## CsZn4P2As (space group P4/mmm)
PBEsol results
elastic constant C44: 21.59 GPa
Poisson's ratio (Hill average): 0.243
longitudinal speed of sound in a polycrystal: 3.813 km/s
transverse speed of sound in a polycrystal: 2.223 km/s
elastic Debye temperature: 264.6 K

## Ti₆CN₅ (space group P3̄m1, #164)
PET-OMat-S (machine-learned potential) results
elastic constant C44: 173.1 GPa
Poisson's ratio (Hill average): 0.248
longitudinal speed of sound in a polycrystal: 9.598 km/s
transverse speed of sound in a polycrystal: 5.558 km/s
elastic Debye temperature: 860.6 K

## AgZnLa₂Ge₂ (space group P6̄m2, #187)
MACE-MPA-0 (machine-learned potential) results
elastic constant C44: 39.25 GPa
Poisson's ratio (Hill average): 0.263
longitudinal speed of sound in a polycrystal: 4.051 km/s
transverse speed of sound in a polycrystal: 2.299 km/s
elastic Debye temperature: 263.5 K

## Sn₂Al₃CoSc₃ (space group P6̄2m, #189)
MACE-MPA-0 (machine-learned potential) results
elastic constant C44: 66.35 GPa
Poisson's ratio (Hill average): 0.253
longitudinal speed of sound in a polycrystal: 5.401 km/s
transverse speed of sound in a polycrystal: 3.104 km/s
elastic Debye temperature: 383.8 K

## Cd₃Be₃SeTe₅ (space group P3m1, #156)
PET-MAD-S 1.6 (machine-learned potential) results
elastic constant C44: 16.85 GPa
Poisson's ratio (Hill average): 0.321
longitudinal speed of sound in a polycrystal: 3.609 km/s
transverse speed of sound in a polycrystal: 1.853 km/s
elastic Debye temperature: 204.0 K

## CaCu2InS4 (space group I-42m)
PET-MAD-S 1.6 (machine-learned potential) results
elastic constant C44: 15.28 GPa
Poisson's ratio (Hill average): 0.372
longitudinal speed of sound in a polycrystal: 4.365 km/s
transverse speed of sound in a polycrystal: 1.968 km/s
elastic Debye temperature: 242.3 K

## SnHgSe (space group P3m1, #156)
PBEsol results
elastic constant C44: 18.28 GPa
Poisson's ratio (Hill average): 0.309
longitudinal speed of sound in a polycrystal: 2.328 km/s
transverse speed of sound in a polycrystal: 1.224 km/s
elastic Debye temperature: 137.1 K

## In₂AuSbTe₂ (space group I4̄m2, #119)
rVV10 results
elastic constant C44: 16.99 GPa
Poisson's ratio (Hill average): 0.360
longitudinal speed of sound in a polycrystal: 3.025 km/s
transverse speed of sound in a polycrystal: 1.414 km/s
elastic Debye temperature: 144.1 K

## SiWCN (space group P3m1)
PET-OMat-S (machine-learned potential) results
elastic constant C44: 77.65 GPa
Poisson's ratio (Hill average): 0.301
longitudinal speed of sound in a polycrystal: 6.566 km/s
transverse speed of sound in a polycrystal: 3.502 km/s
elastic Debye temperature: 522.7 K

## MgCdZn3Te5 (space group R3m)
SevenNet-0 (machine-learned potential) results
elastic constant C44: 11.14 GPa
Poisson's ratio (Hill average): 0.350
longitudinal speed of sound in a polycrystal: 3.361 km/s
transverse speed of sound in a polycrystal: 1.616 km/s
elastic Debye temperature: 170.7 K

## HgAsP (space group R3m, #160)
PBEsol results
elastic constant C44: 3.62 GPa
Poisson's ratio (Hill average): 0.289

## HgCd₃Ti₄ (space group I4/mmm, #139)
MACE-MPA-0 (machine-learned potential) results
elastic constant C44: 74.53 GPa
Poisson's ratio (Hill average): 0.317
longitudinal speed of sound in a polycrystal: 4.268 km/s
transverse speed of sound in a polycrystal: 2.210 km/s
elastic Debye temperature: 277.8 K

## Lu₃GeS₂ (space group P3̄m1, #164)
PET-OMAD-S (machine-learned potential) results
elastic constant C44: 56.95 GPa
Poisson's ratio (Hill average): 0.349
longitudinal speed of sound in a polycrystal: 3.268 km/s
transverse speed of sound in a polycrystal: 1.574 km/s
elastic Debye temperature: 193.3 K

## Mg₂SiTe₄ (space group I4̄2m, #121)
vdW-DF results
elastic constant C44: 17.77 GPa
highest zone-centre vibration of the computed cell: 331.2 cm⁻¹
Poisson's ratio (Hill average): 0.302
longitudinal speed of sound in a polycrystal: 3.198 km/s
transverse speed of sound in a polycrystal: 1.703 km/s
elastic Debye temperature: 170.4 K

## LiAlSiO4 (space group I-4)
PET-MAD-S 1.6 (machine-learned potential) results
elastic constant C44: 60.77 GPa
Poisson's ratio (Hill average): 0.226
longitudinal speed of sound in a polycrystal: 6.891 km/s
transverse speed of sound in a polycrystal: 4.101 km/s
elastic Debye temperature: 599.0 K

## VHfCN (space group P6̄m2, #187)
PBEsol results
elastic constant C44: 130.6 GPa
Poisson's ratio (Hill average): 0.261
longitudinal speed of sound in a polycrystal: 6.904 km/s
transverse speed of sound in a polycrystal: 3.925 km/s
elastic Debye temperature: 600.2 K

## Ti₂YN₃ (space group P3̄m1, #164)
MACE-MPA-0 (machine-learned potential) results
elastic constant C44: 157.4 GPa
Poisson's ratio (Hill average): 0.245
longitudinal speed of sound in a polycrystal: 8.695 km/s
transverse speed of sound in a polycrystal: 5.056 km/s
elastic Debye temperature: 750.5 K

## GaIn₅N₅As (space group P3m1, #156)
MACE-MPA-0 (machine-learned potential) results
elastic constant C44: 25.83 GPa
Poisson's ratio (Hill average): 0.353
Vickers hardness (empirical estimate): 4.754 GPa
longitudinal speed of sound in a polycrystal: 4.653 km/s
transverse speed of sound in a polycrystal: 2.219 km/s
elastic Debye temperature: 288.6 K

## AlRh₂Ti (space group P4/mmm, #123)
PET-MAD-S 1.6 (machine-learned potential) results
remark: doubtful: it relaxed to a cell whose proportions differ from the given one's by over 8%
elastic constant C44: 75.43 GPa
Poisson's ratio (Hill average): 0.372
longitudinal speed of sound in a polycrystal: 5.314 km/s
transverse speed of sound in a polycrystal: 2.402 km/s
elastic Debye temperature: 333.2 K

## BAl2PAs2 (space group I-4m2)
PET-MAD-S 1.6 (machine-learned potential) results
elastic constant C44: 72.01 GPa
Poisson's ratio (Hill average): 0.224
Vickers hardness (empirical estimate): 8.733 GPa
longitudinal speed of sound in a polycrystal: 6.742 km/s
transverse speed of sound in a polycrystal: 4.021 km/s
elastic Debye temperature: 496.6 K

## Al₄Sc₅Y (space group P4/mmm, #123)
PET-OMat-S (machine-learned potential) results
elastic constant C44: 69.15 GPa
Poisson's ratio (Hill average): 0.273
longitudinal speed of sound in a polycrystal: 5.781 km/s
transverse speed of sound in a polycrystal: 3.228 km/s
elastic Debye temperature: 386.5 K

## Ni₂PtFe (space group P4/mmm, #123)
EAM (force field) results
elastic constant C44: 97.98 GPa
Poisson's ratio (Hill average): 0.365
longitudinal speed of sound in a polycrystal: 4.506 km/s
transverse speed of sound in a polycrystal: 2.079 km/s
elastic Debye temperature: 308.2 K

## AlY₃ (space group Pm3̄m, #221)
PBEsol results
elastic constant C44: 41.21 GPa
Poisson's ratio (Hill average): 0.229
longitudinal speed of sound in a polycrystal: 4.631 km/s
transverse speed of sound in a polycrystal: 2.747 km/s
elastic Debye temperature: 305.2 K

## HfTiSi (space group I4/mmm)
MACE-MPA-0 (machine-learned potential) results
elastic constant C44: 98.48 GPa
Poisson's ratio (Hill average): 0.280

## gallium niobate (space group I4̄, #82)
PET-OMAD-S (machine-learned potential) results
elastic constant C44: 22.77 GPa
Poisson's ratio (Hill average): 0.414
longitudinal speed of sound in a polycrystal: 6.679 km/s
transverse speed of sound in a polycrystal: 2.556 km/s
elastic Debye temperature: 295.1 K

## NaGeP (space group R3m, #160)
PET-OMat-S (machine-learned potential) results
elastic constant C44: 14.59 GPa
Poisson's ratio (Hill average): 0.232
longitudinal speed of sound in a polycrystal: 4.735 km/s
transverse speed of sound in a polycrystal: 2.796 km/s
elastic Debye temperature: 328.0 K

## Al2NP (space group R3m)
PBEsol results
elastic constant C44: 48.31 GPa
Poisson's ratio (Hill average): 0.296
Vickers hardness (empirical estimate): 8.013 GPa
longitudinal speed of sound in a polycrystal: 8.160 km/s
transverse speed of sound in a polycrystal: 4.394 km/s
elastic Debye temperature: 592.9 K

## Zr2AgCu (space group P4mm)
PET-MAD-S 1.6 (machine-learned potential) results
elastic constant C44: 59.53 GPa
Poisson's ratio (Hill average): 0.307
longitudinal speed of sound in a polycrystal: 4.547 km/s
transverse speed of sound in a polycrystal: 2.400 km/s
elastic Debye temperature: 300.3 K

## Al₅Pt₄Rh (space group P4/mmm, #123)
PET-OMat-S (machine-learned potential) results
elastic constant C44: 77.86 GPa
Poisson's ratio (Hill average): 0.427

## Ti2WNi (space group P4/mmm)
PET-OMat-S (machine-learned potential) results
elastic constant C44: 50.20 GPa
Poisson's ratio (Hill average): 0.356
longitudinal speed of sound in a polycrystal: 4.970 km/s
transverse speed of sound in a polycrystal: 2.348 km/s
elastic Debye temperature: 319.9 K

## ZrSrO₂S (space group P4mm, #99)
PET-OMAD-S (machine-learned potential) results
elastic constant C44: 32.88 GPa
Poisson's ratio (Hill average): 0.298
longitudinal speed of sound in a polycrystal: 5.755 km/s
transverse speed of sound in a polycrystal: 3.085 km/s
elastic Debye temperature: 391.4 K

## GaAlO3 (space group R3c)
PET-OMAD-S (machine-learned potential) results
elastic constant C44: 108.7 GPa
Poisson's ratio (Hill average): 0.271
longitudinal speed of sound in a polycrystal: 8.547 km/s
transverse speed of sound in a polycrystal: 4.788 km/s
elastic Debye temperature: 759.5 K